Relaxed structures from a DFT study of an O vacancy near the interface of amorphous Al2O3 on ZnO(11-20)

They can include metastable forms and reference structures, such as a clean host or a free molecule. Learned potentials proposed many of the starting structures, and made any amorphous part.

A periodic cell (Al50O138Zn64), relaxed in r2SCAN:
252
Lattice="11.2082 0 0 0 10.4233 0 0 0 24.4161" pbc="T T T"
Zn 7.465 2.722 0.226
O 9.539 1.65 0.548
Zn 3.853 5.19 0.597
O 3.904 7.215 0.632
O 7.382 9.893 0.619
Zn 9.341 10.124 0.552
O 7.502 4.612 0.717
Zn 7.473 7.787 0.722
Zn 1.821 2.599 0.797
O 1.856 4.622 0.785
O 9.398 7.292 0.807
Zn 1.99 7.902 0.835
O 1.909 9.805 0.768
O 3.709 1.983 0.901
Zn 9.272 5.21 0.921
Zn 3.688 10.396 0.942
O 6.669 2.067 2.194
Zn 10.262 2.478 2.205
Zn 6.639 0.118 2.323
O 4.677 4.624 2.308
Zn 6.577 5.165 2.28
O 6.624 7.171 2.338
Zn 4.77 7.807 2.339
O 10.294 9.752 2.252
Zn 0.954 10.397 2.317
O 0.956 1.958 2.389
Zn 4.818 2.657 2.401
O 10.357 4.483 2.36
O 1.053 7.157 2.446
Zn 10.412 7.796 2.408
O 4.803 9.787 2.395
Zn 0.986 5.198 2.489
O 9.423 1.939 3.904
Zn 7.564 2.606 3.851
O 7.544 4.579 3.93
Zn 7.577 7.793 3.941
O 7.564 9.774 3.893
Zn 9.431 10.386 3.917
O 3.845 1.968 3.971
Zn 1.965 2.56 3.968
O 1.974 4.538 4.022
Zn 9.417 5.149 3.985
Zn 3.824 5.21 3.971
O 9.44 7.133 3.982
O 3.849 7.187 3.963
Zn 1.988 7.827 4.031
O 1.951 9.797 3.953
Zn 3.824 10.413 3.988
O 6.671 1.95 5.51
Zn 10.383 2.554 5.511
O 10.378 9.751 5.536
Zn 6.669 10.392 5.537
O 1.045 1.94 5.594
Zn 4.809 2.589 5.568
O 10.391 4.533 5.58
O 4.783 4.567 5.575
Zn 1.044 5.174 5.636
Zn 6.652 5.191 5.556
O 1.055 7.153 5.634
O 6.668 7.169 5.582
Zn 4.804 7.796 5.576
Zn 10.391 7.771 5.581
O 4.799 9.77 5.567
Zn 1.034 10.388 5.583
Zn 7.626 2.552 7.121
O 7.612 4.531 7.147
O 7.62 9.744 7.139
O 3.884 1.947 7.183
O 9.491 1.917 7.157
Zn 2.014 2.568 7.18
O 2.007 4.544 7.231
Zn 9.482 5.145 7.22
Zn 3.871 5.177 7.211
O 9.483 7.125 7.205
O 3.885 7.153 7.2
Zn 2.016 7.776 7.234
Zn 7.62 7.77 7.197
O 2.005 9.753 7.175
Zn 3.871 10.391 7.179
Zn 9.486 10.361 7.195
O 1.116 1.933 8.821
O 6.727 1.911 8.762
Zn 10.443 2.521 8.762
Zn 4.873 2.57 8.764
O 4.821 4.547 8.824
O 10.438 4.498 8.823
Zn 6.692 5.159 8.76
O 6.715 7.136 8.847
Zn 10.452 7.747 8.793
Zn 4.849 7.779 8.796
O 10.437 9.724 8.809
O 4.843 9.752 8.762
Zn 1.085 10.375 8.802
Zn 6.718 10.352 8.782
Zn 1.092 5.143 8.871
O 1.112 7.124 8.87
Zn 7.696 2.518 10.348
O 7.654 4.497 10.323
O 7.68 9.68 10.347
O 9.546 1.822 10.384
O 3.986 1.962 10.399
Zn 2.121 2.579 10.375
O 3.96 7.129 10.424
O 9.555 7.072 10.405
Zn 2.096 7.755 10.442
O 2.056 9.721 10.364
Zn 3.905 10.399 10.364
O 2.038 4.559 10.493
Zn 3.921 5.15 10.473
Zn 9.532 5.08 10.482
Zn 7.688 7.715 10.452
Zn 9.555 10.249 10.511
Zn 10.587 2.369 11.928
O 4.933 9.751 11.909
O 1.268 1.801 12.012
O 6.805 1.844 12.035
Zn 6.803 5.093 12.013
Zn 4.902 7.76 12.042
Zn 4.912 2.547 12.064
O 10.545 4.337 12.053
O 4.902 4.554 12.129
Zn 10.483 7.623 12.051
Zn 1.205 10.231 12.094
Zn 6.821 10.234 12.065
Zn 1.166 5.132 12.237
O 6.753 7.083 12.232
O 1.242 7.189 12.225
O 10.539 9.613 12.15
O 8.032 4.133 13.115
O 9.246 6.504 13.164
O 8.113 9.279 13.153
O 2.668 9.459 13.194
O 3.719 1.625 13.327
O 9.353 1.535 13.396
Al 7.796 2.447 13.413
O 2.505 4.171 13.369
O 3.791 6.827 13.39
Al 2.15 2.413 13.49
Al 4.171 10.35 13.499
Al 9.688 4.827 13.614
Al 7.9 7.579 13.554
Al 2.328 7.796 13.563
Al 4.006 5.071 13.691
Al 9.647 9.959 13.859
O 0.277 5.536 14.309
O 0.692 2.837 14.378
O 5.574 10.015 14.432
O 11.164 0.275 14.567
O 10.027 8.349 14.737
O 6.873 1.999 14.83
Al 10.466 1.957 14.823
O 4.961 4.174 14.865
O 9.581 3.699 15.027
Al 0.005 7.068 15.112
O 1.426 8.13 15.085
Al 1.359 4.318 15.317
O 7.61 7.394 15.323
Al 6.834 0.265 15.384
O 8.607 10.342 15.514
O 2.878 5.565 15.606
Al 1.058 9.882 15.689
O 2.502 0.37 15.782
Al 6.21 3.236 15.936
O 2.486 3.071 16.082
Al 9.079 7.934 16.219
Al 3.853 4.133 16.315
O 6.885 4.915 16.27
Al 6.442 6.612 16.438
O 5.058 7.718 16.359
O 10.162 1.846 16.585
O 10.358 6.737 16.61
Al 9.981 3.61 16.75
O 0.339 4.447 16.809
Al 3.194 1.537 16.925
O 4.745 2.632 16.906
Al 3.524 6.743 16.966
O 6.389 0.075 17.075
Al 9.481 0.23 17.099
O 11.137 9.768 17.167
O 7.321 2.8 17.348
O 4.519 5.341 17.539
O 1.815 6.781 17.697
O 8.793 8.842 17.685
Al 5.084 9.138 17.675
O 4.01 0.084 17.921
Al 7.442 4.606 17.933
Al 0.236 5.917 17.941
O 9.212 4.458 18.126
O 7.259 6.641 18.053
Al 7.014 1.322 18.223
O 3.937 7.886 18.435
O 2.198 1.595 18.543
O 8.669 0.792 18.617
Al 11.173 9.059 18.807
Al 7.687 8.158 18.895
O 2.836 4.135 19.058
O 10.805 7.322 19.09
Al 2.4 7.621 19.142
Al 2.894 0.126 19.249
Al 1.363 3.045 19.209
Al 4.537 4.576 19.154
O 6.221 9.136 19.2
O 6.292 4.234 19.263
O 1.691 9.228 19.296
O 10.883 2.392 19.398
O 0.4 4.742 19.354
Al 9.991 3.962 19.71
O 6.275 1.551 19.91
Al 9.673 1.288 20.084
O 10.42 9.984 20.107
O 8.638 2.832 20.325
O 2.188 6.619 20.497
O 8.414 7.936 20.495
Al 5.797 10.324 20.477
Al 6.957 3.204 20.563
Al 9.948 6.959 20.598
O 3.984 10.276 20.717
Al 2.407 4.791 20.787
O 4.262 4.832 20.909
O 9.52 5.258 20.87
O 1.743 3.04 21.001
O 11.111 7.744 21.755
O 6.875 9.912 21.844
O 6.844 4.468 21.868
Al 10.815 9.84 21.862
O 10.11 1.123 21.959
O 1.335 0.052 22.058
Al 1.637 7.116 22.142
Al 7.856 8.329 22.209
Al 1.597 1.865 22.258
Al 8.608 4.939 22.429
Al 5.224 5.176 22.368
O 1.827 5.31 22.429
Al 3.149 10.036 22.377
O 2.971 8.227 22.54
O 8.606 6.754 22.711
O 3.254 1.457 22.776
O 8.787 3.321 23.103
O 9.572 9.115 23.118
Al 10.073 2.217 23.362
Al 4.606 7.696 23.397
O 6.489 8.129 23.459
O 0.631 2.608 23.566
O 4.57 4.023 23.589
O 10.335 5.298 23.642
Al 10.182 7.261 23.553
O 4.55 9.702 23.613
Al 6.306 10.161 23.587
O 6.089 1.546 23.683
Al 4.489 2.289 23.735
Al 0.864 5.172 23.846
O 0.828 7.065 23.93

A periodic cell (Al50O138Zn64, charge +1, net moment 1 μB), relaxed in r2SCAN:
252
Lattice="11.2082 0 0 0 10.4233 0 0 0 24.4161" pbc="T T T"
Zn 7.481 2.808 0.242
O 7.406 9.774 0.424
O 9.471 1.977 0.465
Zn 7.478 7.718 0.604
Zn 9.393 10.419 0.552
O 7.571 4.722 0.683
Zn 3.822 5.14 0.656
O 3.78 7.16 0.684
O 1.881 4.644 0.811
O 9.447 7.335 0.809
O 1.938 9.761 0.792
O 3.767 2.061 0.882
Zn 1.861 2.632 0.854
Zn 9.349 5.326 0.94
Zn 1.826 7.851 0.85
Zn 3.645 0.079 1.032
O 6.714 2.034 2.129
Zn 6.679 0.066 2.217
Zn 10.277 2.57 2.209
O 4.73 4.627 2.31
Zn 6.622 5.21 2.262
O 6.62 7.217 2.277
O 10.261 9.871 2.252
Zn 0.949 10.401 2.325
O 0.956 1.962 2.386
Zn 4.885 2.663 2.431
O 10.381 4.554 2.379
Zn 4.766 7.808 2.376
Zn 10.352 7.906 2.442
O 4.825 9.789 2.367
Zn 0.999 5.256 2.502
O 0.987 7.211 2.499
Zn 7.572 2.609 3.825
O 7.563 9.799 3.833
O 3.862 1.97 3.947
O 9.438 1.986 3.887
O 7.551 4.585 3.903
Zn 7.559 7.817 3.917
O 1.968 9.817 3.946
Zn 9.423 0.015 3.951
Zn 1.976 2.571 3.974
O 1.992 4.548 4.012
Zn 3.842 5.205 3.979
Zn 9.42 5.184 4.005
O 3.838 7.185 3.964
O 9.417 7.168 3.99
Zn 3.846 10.414 3.994
Zn 1.985 7.85 4.061
O 6.683 1.948 5.476
Zn 10.394 2.572 5.517
Zn 6.667 5.187 5.547
O 10.384 9.761 5.528
Zn 6.68 10.391 5.511
O 1.054 1.946 5.584
Zn 4.82 2.583 5.569
O 10.401 4.548 5.578
O 4.798 4.559 5.567
Zn 1.056 5.178 5.639
O 1.053 7.156 5.642
O 6.669 7.168 5.553
Zn 4.806 7.787 5.589
Zn 10.39 7.779 5.594
O 4.812 9.761 5.553
Zn 1.042 10.396 5.589
O 9.498 1.909 7.144
Zn 7.632 2.54 7.109
O 7.622 4.519 7.129
O 7.625 9.735 7.108
O 3.893 1.932 7.168
Zn 2.024 2.559 7.184
O 2.018 4.533 7.223
Zn 9.49 5.139 7.23
Zn 3.881 5.162 7.211
O 3.888 7.139 7.197
O 9.483 7.119 7.204
Zn 2.02 7.767 7.248
Zn 7.62 7.76 7.185
O 2.014 9.744 7.166
Zn 3.881 10.376 7.177
Zn 9.491 10.354 7.203
O 6.738 1.888 8.745
O 4.855 9.729 8.747
O 1.122 1.912 8.81
Zn 4.884 2.546 8.758
Zn 10.449 2.502 8.761
O 4.837 4.523 8.81
O 10.448 4.479 8.819
Zn 6.707 5.137 8.756
O 6.723 7.115 8.831
Zn 10.456 7.729 8.799
Zn 4.856 7.756 8.801
O 10.444 9.706 8.803
Zn 6.732 10.328 8.771
Zn 1.093 10.355 8.804
Zn 1.102 5.125 8.871
O 1.117 7.106 8.872
Zn 7.702 2.488 10.341
O 7.673 4.466 10.311
O 7.692 9.65 10.335
Zn 3.91 10.369 10.349
O 9.553 1.792 10.376
O 3.991 1.932 10.386
Zn 2.126 2.555 10.369
O 9.563 7.046 10.406
O 3.965 7.099 10.42
Zn 7.695 7.683 10.446
O 2.061 9.693 10.36
O 2.048 4.533 10.485
Zn 3.931 5.12 10.46
Zn 9.549 5.054 10.487
Zn 2.1 7.725 10.453
Zn 9.566 10.22 10.514
Zn 10.588 2.342 11.921
O 4.938 9.717 11.889
O 1.268 1.771 12.002
O 6.818 1.805 12.03
Zn 4.926 2.503 12.049
Zn 6.832 5.059 12.006
Zn 4.907 7.724 12.042
O 10.56 4.309 12.057
O 4.931 4.514 12.1
Zn 10.488 7.589 12.059
Zn 1.214 10.197 12.095
Zn 6.831 10.193 12.054
Zn 1.18 5.106 12.241
O 6.759 7.049 12.223
O 1.248 7.159 12.232
O 10.545 9.582 12.157
O 8.047 4.09 13.116
O 9.248 6.468 13.16
O 8.111 9.244 13.167
O 2.673 9.423 13.199
O 3.724 1.591 13.318
O 2.534 4.143 13.343
O 9.371 1.502 13.4
Al 7.809 2.404 13.412
O 3.797 6.783 13.392
Al 2.16 2.396 13.461
Al 4.178 10.313 13.475
Al 9.698 4.796 13.618
Al 4.041 5.025 13.646
Al 7.897 7.537 13.558
Al 2.335 7.759 13.576
Al 9.658 9.922 13.861
O 0.288 5.505 14.327
O 0.728 2.809 14.39
O 5.569 9.96 14.415
O 11.166 0.237 14.595
O 10.023 8.305 14.741
O 6.893 1.936 14.832
Al 10.492 1.938 14.818
O 4.971 4.153 14.855
O 9.606 3.673 15.033
Al 0.009 7.036 15.129
O 1.429 8.1 15.1
O 7.592 7.315 15.326
Al 6.842 0.189 15.358
Al 1.362 4.293 15.359
O 8.617 10.284 15.519
O 2.86 5.529 15.647
Al 1.061 9.845 15.719
O 2.497 0.333 15.837
Al 6.223 3.161 15.943
O 2.484 3.055 16.138
Al 9.056 7.89 16.212
Al 3.872 4.102 16.301
O 6.912 4.808 16.277
Al 6.407 6.499 16.429
O 5.045 7.654 16.355
O 10.177 1.825 16.575
O 10.352 6.715 16.626
Al 9.992 3.588 16.763
O 0.343 4.429 16.85
Al 3.209 1.518 16.938
O 4.752 2.588 16.878
Al 3.498 6.703 16.976
O 6.393 10.393 17.046
Al 9.523 0.205 17.06
O 11.13 9.74 17.215
O 7.303 2.712 17.4
O 4.572 5.317 17.522
Al 5.063 9.072 17.637
O 1.783 6.776 17.712
O 8.746 8.747 17.695
O 4.031 0.051 17.949
Al 7.431 4.521 17.969
Al 0.205 5.936 17.953
O 9.213 4.451 18.131
O 7.2 6.492 18.059
Al 7.066 1.171 18.183
O 3.895 7.852 18.427
O 8.743 0.729 18.584
O 2.255 1.632 18.585
Al 7.657 8 18.861
Al 11.14 9.105 18.896
O 2.878 4.208 19.092
O 10.78 7.368 19.149
Al 2.349 7.644 19.14
Al 1.4 3.105 19.189
Al 4.573 4.636 19.166
O 6.186 8.966 19.155
Al 2.898 0.13 19.256
O 10.92 2.453 19.344
O 1.671 9.262 19.322
O 6.285 4.118 19.361
O 0.422 4.799 19.38
Al 10.004 4.011 19.716
O 6.355 1.278 19.875
Al 9.725 1.35 20.027
O 8.634 2.82 20.214
O 10.427 10.065 20.234
Al 5.768 10.099 20.442
Al 6.934 2.877 20.519
O 2.158 6.702 20.547
O 8.268 7.709 20.491
Al 9.94 7.01 20.675
O 3.974 10.216 20.731
Al 2.399 4.885 20.776
O 4.289 5.074 20.912
O 1.769 3.135 20.987
O 9.593 5.275 20.952
O 11.105 7.79 21.814
O 6.946 5.643 21.92
O 6.655 9.52 21.885
O 1.422 0.205 22.043
O 10.237 1.455 21.966
Al 7.268 7.49 22.041
Al 10.896 10.17 21.979
Al 5.504 4.696 22.094
Al 1.569 7.11 22.198
Al 1.646 2.001 22.264
Al 3.153 10.13 22.368
Al 8.65 5.078 22.494
O 1.873 5.325 22.461
O 2.92 8.265 22.65
O 3.325 1.555 22.744
O 8.331 3.346 22.8
O 8.809 6.939 22.851
Al 9.987 2.705 23.29
O 6.071 7.555 23.445
O 10.204 9.483 23.472
Al 6.331 10.252 23.495
O 6.129 1.578 23.637
O 0.76 2.817 23.583
O 4.726 4.114 23.568
O 10.26 4.651 23.626
Al 10.277 7.703 23.594
Al 4.551 2.35 23.718
Al 4.382 8 23.674
O 4.561 9.798 23.686
Al 0.83 4.899 23.787
O 0.679 6.88 23.963

A periodic cell (Al50O138Zn64, charge +2), relaxed in r2SCAN:
252
Lattice="11.2082 0 0 0 10.4233 0 0 0 24.4161" pbc="T T T"
Zn 7.352 2.745 0.35
O 9.308 2.011 0.355
O 7.323 9.77 0.441
Zn 9.396 0.037 0.524
O 7.491 4.657 0.609
Zn 3.7 5.155 0.682
O 3.68 7.177 0.664
Zn 1.789 2.636 0.822
O 1.77 4.637 0.76
O 9.491 7.312 0.847
Zn 1.699 7.866 0.806
O 1.871 9.778 0.787
O 3.716 2.104 0.859
Zn 9.249 5.307 0.894
Zn 7.675 7.896 0.889
Zn 3.578 0.108 1.008
O 6.627 2.032 2.154
Zn 10.208 2.584 2.175
Zn 6.563 5.198 2.213
O 10.197 9.887 2.228
Zn 6.581 0.08 2.288
O 4.667 4.649 2.299
O 10.305 4.558 2.317
O 6.563 7.215 2.259
Zn 4.688 7.819 2.34
O 4.747 9.8 2.347
Zn 0.904 10.411 2.338
O 0.878 1.973 2.351
Zn 4.791 2.687 2.445
Zn 0.933 5.253 2.476
O 0.972 7.208 2.492
Zn 10.369 7.927 2.492
O 7.518 9.78 3.833
O 3.799 1.968 3.949
O 9.384 1.991 3.851
Zn 7.522 2.628 3.85
O 7.499 4.603 3.86
O 1.915 9.817 3.94
Zn 9.374 0.021 3.956
Zn 1.912 2.577 3.961
O 1.939 4.553 3.979
Zn 3.792 5.214 3.994
Zn 9.378 5.186 3.987
O 3.818 7.192 3.954
O 9.374 7.173 3.982
Zn 7.508 7.801 3.961
Zn 3.79 10.411 4.009
Zn 1.964 7.847 4.065
O 6.647 1.945 5.478
Zn 10.355 2.569 5.503
O 10.365 4.546 5.543
Zn 6.632 5.173 5.548
O 4.78 9.761 5.548
O 10.35 9.758 5.508
Zn 6.646 10.388 5.539
O 1.016 1.945 5.573
Zn 4.777 2.576 5.577
O 4.762 4.552 5.558
Zn 1.026 5.172 5.639
O 1.028 7.152 5.634
O 6.635 7.154 5.571
Zn 4.773 7.787 5.599
Zn 10.364 7.776 5.601
Zn 1.008 10.393 5.604
O 9.48 1.903 7.132
Zn 7.612 2.533 7.122
O 7.605 4.512 7.113
O 7.611 9.726 7.107
O 3.873 1.923 7.176
Zn 2.002 2.553 7.18
O 1.999 4.528 7.21
Zn 9.477 5.128 7.229
Zn 3.866 5.153 7.23
O 3.873 7.131 7.203
O 9.47 7.109 7.202
Zn 7.607 7.749 7.205
O 1.998 9.736 7.158
Zn 9.477 10.347 7.21
Zn 3.865 10.367 7.201
Zn 2.003 7.758 7.251
O 1.121 1.906 8.812
O 6.735 1.878 8.755
Zn 4.879 2.537 8.768
Zn 10.446 2.493 8.754
O 4.833 4.515 8.816
O 10.451 4.47 8.803
Zn 6.707 5.124 8.766
O 6.723 7.102 8.843
Zn 4.855 7.745 8.811
Zn 10.458 7.717 8.799
O 4.854 9.719 8.755
O 10.448 9.696 8.79
Zn 1.099 10.347 8.817
Zn 6.73 10.318 8.789
Zn 1.108 5.111 8.889
O 1.12 7.094 8.877
O 7.685 4.455 10.31
O 7.706 9.638 10.335
O 9.564 1.783 10.37
O 4.009 1.921 10.4
Zn 2.144 2.546 10.367
Zn 7.711 2.476 10.355
O 9.576 7.035 10.405
O 3.985 7.093 10.437
O 2.083 9.688 10.359
Zn 3.937 10.355 10.387
O 2.068 4.525 10.499
Zn 9.565 5.043 10.489
Zn 3.953 5.113 10.493
Zn 2.119 7.719 10.452
Zn 7.707 7.67 10.461
Zn 9.58 10.21 10.513
Zn 10.614 2.332 11.909
O 4.977 9.71 11.927
O 1.299 1.774 12.008
O 10.598 4.3 12.046
Zn 6.854 5.045 12.018
Zn 10.52 7.588 12.048
O 6.845 1.795 12.054
Zn 4.954 2.501 12.062
O 4.953 4.509 12.133
Zn 4.941 7.715 12.058
O 10.574 9.582 12.144
Zn 1.243 10.197 12.101
Zn 6.867 10.184 12.07
O 6.793 7.034 12.238
O 1.282 7.162 12.231
Zn 1.221 5.103 12.27
O 8.084 4.08 13.113
O 9.296 6.459 13.158
O 8.146 9.226 13.166
O 2.707 9.431 13.2
O 3.763 1.59 13.332
O 9.408 1.498 13.401
Al 7.843 2.397 13.429
O 2.579 4.147 13.407
O 3.835 6.783 13.411
Al 2.201 2.391 13.464
Al 4.213 10.314 13.518
Al 9.734 4.787 13.6
Al 7.94 7.52 13.57
Al 2.377 7.763 13.569
Al 4.094 5.03 13.71
Al 9.693 9.917 13.852
O 0.368 5.499 14.315
O 0.789 2.794 14.417
O 5.596 9.982 14.481
O 11.207 0.234 14.586
O 10.069 8.3 14.72
Al 10.537 1.939 14.809
O 6.972 1.941 14.882
O 5.062 4.167 14.905
O 9.668 3.685 15.018
Al 0.061 7.034 15.093
O 1.474 8.1 15.089
Al 1.457 4.286 15.347
O 7.657 7.279 15.344
Al 6.883 0.201 15.414
O 8.656 10.262 15.516
O 2.973 5.523 15.693
Al 1.119 9.843 15.693
O 2.566 0.316 15.827
Al 6.305 3.159 15.997
O 2.563 3.049 16.157
Al 9.124 7.886 16.201
Al 3.956 4.088 16.357
O 7.017 4.782 16.352
O 5.144 7.635 16.414
Al 6.497 6.462 16.479
O 10.201 1.84 16.563
O 10.437 6.724 16.608
Al 10.065 3.615 16.739
O 0.432 4.434 16.847
Al 3.289 1.501 16.92
O 4.827 2.561 16.898
Al 9.569 0.21 17.033
Al 3.616 6.677 17.034
O 6.477 10.408 17.12
O 11.183 9.752 17.19
O 7.341 2.709 17.496
O 4.689 5.28 17.601
O 1.887 6.785 17.728
O 8.793 8.722 17.688
Al 5.148 9.065 17.673
Al 0.302 5.952 17.919
O 4.109 0.032 17.951
Al 7.502 4.483 18.067
O 9.31 4.493 18.111
O 7.241 6.47 18.137
Al 7.131 1.18 18.294
O 4.001 7.839 18.492
O 8.816 0.699 18.577
O 2.357 1.616 18.57
Al 7.701 8.012 18.857
Al 0.017 9.116 18.855
Al 1.521 3.086 19.143
O 2.968 4.194 19.089
O 10.856 7.383 19.105
Al 2.979 0.125 19.248
Al 2.435 7.659 19.155
O 6.257 9.004 19.222
O 11.055 2.457 19.269
Al 4.677 4.591 19.267
O 1.746 9.272 19.313
O 0.54 4.84 19.395
O 6.387 4.04 19.56
Al 10.14 4.033 19.663
Al 9.847 1.35 19.928
O 6.542 1.296 20.106
O 8.827 2.839 20.068
O 10.509 10.065 20.192
O 8.302 7.724 20.491
Al 5.829 10.107 20.527
O 2.165 6.747 20.568
Al 9.957 7.016 20.566
Al 7.265 2.92 20.734
Al 2.361 4.913 20.723
O 4.016 10.238 20.767
O 9.62 5.303 20.911
O 1.8 3.141 20.961
O 4.266 5.086 20.957
O 6.954 5.585 21.771
O 10.994 7.784 21.803
O 10.147 1.428 21.91
Al 7.179 7.467 21.938
O 1.369 0.268 22.034
O 6.634 9.395 22.002
Al 10.862 10.166 21.953
Al 1.619 2.046 22.246
Al 1.449 7.104 22.172
Al 5.3 5.378 22.325
Al 3.085 10.177 22.348
O 8.092 3.301 22.435
Al 8.575 5.097 22.393
O 1.75 5.321 22.41
O 2.671 8.363 22.67
O 3.29 1.586 22.756
O 5.438 7.127 22.826
O 8.607 6.961 22.958
Al 9.833 2.683 23.163
O 0.663 2.841 23.534
O 10.067 4.566 23.511
O 10.153 9.488 23.456
Al 6.256 10.275 23.526
O 6.053 1.608 23.605
O 4.695 4.226 23.565
Al 10.172 7.699 23.56
Al 4.131 7.983 23.586
Al 4.495 2.459 23.697
Al 0.702 4.848 23.721
O 4.522 9.735 23.674
O 0.548 6.828 23.936
